| formula | case | functional | remark | result |
|---|---|---|---|---|
| α-cristobalite SiO2(101) surface with 4.9 single silanol groups per nm² | band of the symmetric C-H stretch of CH2 bonded to two C (one mode per cell) at the reacting site after the step O-H* + Si(nPr)(OMe)3 → O-Si(nPr)(OMe)2* + MeOH, supercell cross-section 1.6 nm² | PBEsol | not checked against measurements; the product may have lower forms; rough, from few k-points | absolute IR intensity A per cell (E ∥ surface, both directions summed) 26 km/mol |
| β-Si3N4(0001) with NH2 and NH coverages of 6.0 and 6.0 nm⁻² | band of the antisymmetric N-H stretch of weakly hydrogen-bonded NH2 bonded to Si (one mode per cell) at the reacting site after the step N-H* + SiMe3Cl → N-SiMe2Cl* + CH4, supercell cross-section 1.5 nm² | rev-vdW-DF2 | not checked against measurements; the product may have lower forms | IR intensity per cell with the field normal to the surface 16 km/mol |
| Si(100)-(2×1):H with one H bonded to each Si of every dimer | band of the antisymmetric deformation of CH3 bonded to C (2 modes per cell) at the reacting site after the step Si-H* + Hf(NEtMe)4 → Si-NEtMe* + HfH(NEtMe)3, supercell cross-section 1.2 nm² | PBEsol | not checked against measurements; the product may have lower forms | IR intensity per cell with the field normal to the surface 6.2 km/mol |
| otherwise H-covered Ge(001)-2×1, with its top layer of Si | band of the wag of SiH2 bonded to two Ge (mixed with the bend of SiH bonded to Cl and two Ge; one mode per cell) at the reacting site before the step Cl* + H* → HCl(g) (with both atoms from the first of two neighbouring top atoms that aren't dimerised (SiH-Cl and SiH-H); each site atom also has an outer H), supercell cross-section 2.6 nm² | r2SCAN+rVV10 | not checked against measurements; this method's intensities are noisy on Si and Ge, and weak ones by twofold or more | IR intensity per cell with the field normal to the surface 0.0 km/mol |